{"formula": "low-density a-InGaZnO4 (ρ = 5.24 g/cm³)", "case": "O atom (bonded to 2 In, 1 Ga and 1 Zn; 2.59 Å from the defect) at an O vacancy holding two H (charge 0; as two H on metals; the missing O was bonded to 2 In and 2 Zn; nearest metals In at 1.9 Å, In at 2.2 Å, Zn at 2.3 Å, Zn at 2.3 Å and Ga at 3.4 Å)", "xc": "LAK on r2SCAN geometries", "remark": "such values missed their lab check; a learned potential made the glass", "¹⁷O NMR quadrupolar coupling parameter C_Q [MHz]": 2.08}